DFT results

| crystal | space group | case | functional | result |
|---|---|---|---|---|
| perovskite KMgF3 | Pm-3m | - | an optimally tuned hybrid (PBE-based) | calculated excess of the least direct gap over the band gap, by the optimally tuned hybrid 0.29 eV; tuned share of exact exchange at short range 46.5 %; spread of the Wannier function that it's tuned on 0.66 Å² |
| orthorhombic Bi2SiO5 | Cmc21 | - | an optimally tuned hybrid (PBE-based, with a spin-orbit correction) | calculated excess of the least direct gap over the band gap, by the optimally tuned hybrid 0.09 eV |
| ordered AgGaTe1.5S0.5 | C2 | - | an optimally tuned hybrid (PBE-based, with a spin-orbit correction) | calculated excess of the least direct gap over the band gap, by the optimally tuned hybrid 0.00 eV |
| Ag2CuVTe4 | P-42m | - | an optimally tuned hybrid (PBE-based, with a spin-orbit correction) | calculated excess of the least direct gap over the band gap, by the optimally tuned hybrid 0.31 eV |
| hexagonal CsMgCl3 | - | - | an optimally tuned hybrid (PBE-based, with a spin-orbit correction) | calculated excess of the least direct gap over the band gap, by the optimally tuned hybrid 0.00 eV |
| cubic BaSnO3 | - | - | an optimally tuned hybrid (PBE-based, with a spin-orbit correction) | calculated excess of the least direct gap over the band gap, by the optimally tuned hybrid 0.38 eV |
| CsY2CuSe4 | Cmcm | - | an optimally tuned hybrid (PBE-based, with a spin-orbit correction) | calculated excess of the least direct gap over the band gap, by the optimally tuned hybrid 0.19 eV |
| Sr2SiS4 | P21/m | - | an optimally tuned hybrid (PBE-based, with a spin-orbit correction) | calculated excess of the least direct gap over the band gap, by the optimally tuned hybrid 0.21 eV |
| Ag3AsO4 | P-3m1 | permittivity: HSE06 | an optimally tuned hybrid (PBE-based, from HSE06's permittivity, with a spin-orbit correction) | calculated excess of the least direct gap over the band gap, by the optimally tuned hybrid 0.48 eV |
| LaAgZnAs2 | P3m1 | - | an optimally tuned hybrid (PBE-based, with a spin-orbit correction) | calculated excess of the least direct gap over the band gap, by the optimally tuned hybrid 0.00 eV |
| Pb3Ti2O7 | I4/mmm | - | an optimally tuned hybrid (PBE-based, with a spin-orbit correction) | calculated excess of the least direct gap over the band gap, by the optimally tuned hybrid 0.27 eV |
| Rb2AgVS4 | Fddd | - | an optimally tuned hybrid (PBE-based, with a spin-orbit correction) | calculated excess of the least direct gap over the band gap, by the optimally tuned hybrid 0.13 eV |
| AgZn2AlTe4 | I-42m | - | an optimally tuned hybrid (PBE-based, with a spin-orbit correction) | calculated excess of the least direct gap over the band gap, by the optimally tuned hybrid 0.00 eV |
| NaGaSi2O6 clinopyroxene | - | - | an optimally tuned hybrid (PBE-based, with a spin-orbit correction) | calculated excess of the least direct gap over the band gap, by the optimally tuned hybrid 0.11 eV |
| NaAgF4 | I4/mcm | - | an optimally tuned hybrid (PBE-based, with a spin-orbit correction) | calculated excess of the least direct gap over the band gap, by the optimally tuned hybrid 0.11 eV |
| ordered Mg0.25Hg0.25Zn0.5S | I-42m | - | an optimally tuned hybrid (PBE-based, with a spin-orbit correction) | calculated excess of the least direct gap over the band gap, by the optimally tuned hybrid 0.00 eV |